Computed values

unsupported (100) thin film of brookite-phase TiO₂ with 6 cation layers, indexed on a 9.2 × 5.4 × 5.1 Å cell, with 1 × (O added as a peroxide) on each face per 28 Å² cell by PBEsol on r2SCAN+rVV10 geometries (remark: not checked against measurements) → E_surf (mean of both faces, relative to the crystal and free O2 at 0 K) 1.17 J m⁻², adsorption energy per O atom as peroxide, relative to the bare film and O₂ (negative if favorable) 0.274 eV, absolute vacuum-level difference between the two surfaces 0.01 eV
gas-phase dissociative ionization e⁻ + InMe2Et → InMeEt + CH3⁺ + 2 e⁻ by r2SCAN-D4//ωB97X-D3(BJ) (remark: not checked against measurements) → 0 K thermochemical threshold energy 12.54 eV
additional C atom in a-Ta₄N₅, mean over cells, without zero-point energy by r2SCAN meta-GGA (remark: not checked against measurements; the glass itself settled at a site, which makes this unsure; for H in metallic glasses such barriers are mostly above the measured ones; a learned potential made the glass) → activation energy for diffusion 3.40 eV
CoAl (space group Pm-3m), C bound to the Co vacancy, C next to 1 Co and 4 Al, including the vacancy's formation, C taken from CH4 with release of H2, removed Co referred to the pure element by RPBE on rescaled r2SCAN geometries (remark: not checked against measurements; run without spin, though r2SCAN would give the crystal moments) → heat of solution without zero-point correction 5.43 eV, impurity solution energy after r2SCAN zero-point correction 4.87 eV
gaseous CuClBr, name: bromochlorocopper by PBE0-D3(BJ)//ωB97X-D3(BJ) → vertical ionization energy 10.55 eV
OH-terminated β-Ga₂O₃(010) with 5.8 terminal OH/nm² plus 5.8 bridging OH/nm², reaction O-GaMe2* + N2O → O-GaMe(OMe)* + N2 (oxidant's insertion; following O-H* + GaMe3 → O-GaMe2* + CH4; the grafted Ga is bonded to one O and one OH of the surface), 1.37 nm² cell by transition-state theory on RPBE//r2SCAN+rVV10 (remark: not checked against measurements) → log10 of the reaction rate per free site in s⁻¹ from the gas at 1 Torr and 100 °C -28.2, log10 of the reaction rate per free site in s⁻¹ from the gas at 1 Torr and 200 °C -21.5, log10 of the reaction rate per free site in s⁻¹ from the gas at 1 Torr and 300 °C -17.2, log10 of the reaction rate per free site in s⁻¹ from the gas at 1 Torr and 400 °C -14.1
interstitial hydrogen in amorphous indium gallium zinc oxide (In:Ga:Zn = 3:2:1) by DD-PBE0 (remark: a learned potential made the glass; not checked against measurements; some of its traps are shallow in r2SCAN, and may ionise in a larger cell) → standard deviation over samples of the +1/-1 transition level, between each charge's most stable site 0.17 eV
the reaction CCHC(O)CHCC* → CCHC(O)CHC* + C* on Rh(211) by harmonic transition-state theory on rev-vdW-DF2 (remark: this method missed its lab check on barriers) → 200 °C forward rate constant, log10(k/s⁻¹) 2.4, 300 °C forward rate constant, log10(k/s⁻¹) 4.3, 400 °C forward rate constant, log10(k/s⁻¹) 5.6, log10(k_rev/s⁻¹) at 300 °C, per site at unit coverages -0.9